Computed values

Formula	Method	Remark	Result
cubic ZnSe(100) on tetragonal Hg2GeSe4(001)	r2SCAN+rVV10 with HSE06 band edges	-	VBM of ZnSe relative to Hg2GeSe4 0.512 eV; CBM of ZnSe relative to Hg2GeSe4 1.73 eV
tetragonal AcOCl(001) on cubic BaSnO3(100)	r2SCAN+rVV10 with HSE06 band edges	-	VBM of AcOCl relative to BaSnO3 -1.65 eV; CBM of AcOCl relative to BaSnO3 1.45 eV
fcc Pt(110)/cubic GaN(110)	r2SCAN+rVV10	this method failed a lab check: work of separation	work of separation 2.42 J/m^2
Fm-3m NiSi2(111) on Pc Ag2ZnSiS4(010)	r2SCAN+rVV10 with HSE06 band edges	this method failed a lab check: a barrier's change between two metals on one substrate	electron barrier height 0.867 eV; hole barrier height 2.11 eV